When an ordered monolayer of the carboxylic acid C13H26O2 (R-COOH → RCOO* + H*, R = dodecyl, H* on a surface anion) on pristine m-ZrO₂(001) (Γ = 3.73 molecules nm⁻², 1/cell) is calculated with rev-vdW-DF2 (remark: this kind of calculation missed its lab check; such tilts were far too large; includes a rearrangement of the surface), the tilt angle of the tails relative to the surface normal is 50 degrees. We ran HSE06-D3(BJ)//r²SCAN+rVV10 on the reaction N-Si(SiCl3)Cl2* + NH2 → N-Si(SiCl3)Cl(NH2)* + Cl (ligand's substitution by a radical; following N-H* + Si2Cl6 → N-Si(SiCl3)Cl2* + HCl; the grafted Si is bonded to one NH of the surface; SiCl3 = trichlorosilyl) on β-Si3N4(0001) with 6.0 NH2 and 6.0 NH per nm² (1.50 nm² cell) and found that its theoretical thin-slab band gap with surface states for the starting surface is 4.24 eV, its highest occupied level of the slab relative to the vacuum level before the reaction is -5.58 eV, its energy of the slab's lowest unoccupied state relative to the vacuum level before reaction is -1.34 eV, its theoretical band gap of the thin slab at the transition state (surface states included) is 2.26 eV, its theoretical E_gap (thin slab, incl. surface states, after reaction, any gas product removed) is 4.38 eV and its E_HOMO (slab, vs. vacuum, after reaction, any gas product removed) is -5.54 eV. We ran r²SCAN on HSE06 geometries on C on O's site next to W on Hf's site in monoclinic HfO2 (P21/c) (charge +1, spin 1/2, on the O site with 4 Hf at a mean 2.20 Å, about C1 symmetry) (remark: this charge is never the stable one) and found that its summed spin population Σρ(C) is 0.66 electrons, its summed spin population Σρ(Hf) is 0.08 electrons, its summed spin population Σρ(O) is 0.27 electrons and its summed spin population Σρ(W) is -0.01 electrons. We ran RPBE//r²SCAN+rVV10 on the removal of one surface atom as MoBr4(g) on initially unpassivated molybdenum (211) surface with bromine adsorbed to an areal density of 6.2 atoms/nm² (0.97 nm² surface cell) (remark: not checked against measurements; an upper bound; r2SCAN+rVV10's magnetism here may be an artefact) and found that its ΔE_rem (minimum over sites found, any ligands supplied by the surface) is 6.43 eV. We ran ωB97X-D3(BJ) on the TS of the protolysis Mo(CH₃O)Cl₄(g) + CH₃OH(g) → Mo(CH₃O)₂Cl₃(g) + HCl(g) (doublet-state reaction) and found that its incipient H–Cl bond distance is 1.42 angstrom and its Mayer bond order (MBO) of the H–Cl bond being formed is 0.68. We ran rev-vdW-DF2 on a bilayer of BiTeBr (Br-Bi-Te from the bottom) on BiTeBr (Te-Bi-Br from the bottom) in AbC AbC stacking (sites labeled bottom to top, uppercase for anions and lowercase for cations) (remark: not checked against measurements) and found that its rigid-layer shear (C) mode frequency is 12.3 cm^-1 and its ω_LBM (rigid layers) is 21.3 cm^-1. We ran r²SCAN+rVV10 on Si2H6 adsorbed on bare bixbyite In2O3(111) (coverage 0.56 per nm², intact) (remark: at best metastable, as a reacted form is lower in r2SCAN+rVV10) and found that its ΔE_vac on adsorption is -0.10 eV. We ran r²SCAN with half a core hole on an O atom (of a hydroxyl; neighbours Zn at 1.97 Å (which has 5 O), Zn at 2.16 Å (4 O), In at 2.22 Å (6 O); H at 0.984 Å; 0.98 Å from the defect) at interstitial H (charge +1; as a hydroxyl; nearest metals Zn at 2.4 Å, In at 2.5 Å, Zn at 2.5 Å, Ga at 2.6 Å and Zn at 2.7 Å) in amorphous mixed oxide of indium, gallium and zinc in the atomic proportions 3:2:1 (remark: such values missed their lab check; a learned potential made the glass) and found that its O K-edge absorption onset shift relative to the same atom without the defect is 2.41 eV and its O K-edge absorption centroid shift relative to the same atom without the defect is 1.43 eV. When Zr on Al's site next to interstitial H in wurtzite AlN (P63mc) (charge -1, spin 1/2, about Cs symmetry, nucleus: Al with 4 N at 1.81 to 1.90 Å, 3.23 Å from the atom with the most spin, mean of 2 alike) is calculated with r²SCAN on HSE06 geometries, the net spin within the atom's Voronoi cell is 0.013 electrons. When HCO on the hfac-covered Ru(0001) surface (1.3 hfac nm⁻²) (1.59 nm² cell, hfac: hexafluoroacetylacetonate) is calculated with rev-vdW-DF2 (remark: this method missed its lab check on clean surfaces), the ΔE_form with CH₄, H₂O and H₂ gases as the energy reference is 1.13 eV. When a Ta atom (bonded to 5 Cl, and to Ge of the surface) of intact adsorbed TaCl5 on clean Si₀.₅Ge₀.₅(100)-p(2×2) with buckled dimers (0.82 nm⁻² coverage) is calculated with HSE06 ΔSCF on r²SCAN+rVV10 geometries (remark: not checked against measurements; one random arrangement of the alloy; partly dissociated, with a bond stretched by over 18%; less sure, as electrons probably drifted into a level that the hole pulls down; less sure for a transition metal in a compound), the Ta 4f7/2 CLS relative to Ta coordinated to 5 Cl in an isolated TaCl₅ molecule is -3.07 eV. We ran HSE06 on r²SCAN geometries on a Ga atom (bonded to 4 O; to 5 O without the defect; 2.86 Å from the defect) at interstitial H (charge +1; as a hydroxyl; nearest metals Ga at 2.4 Å, Ga at 2.4 Å, Ga at 2.4 Å, Ga at 2.5 Å and Ga at 2.9 Å) in amorphous Ga-Zn mixed oxide with a molar Ga-to-Zn ratio of 5:1 (remark: such values missed their lab check; a learned potential made the glass) and found that its ⁷¹Ga quadrupole coupling constant (C_Q) is -7.5 MHz.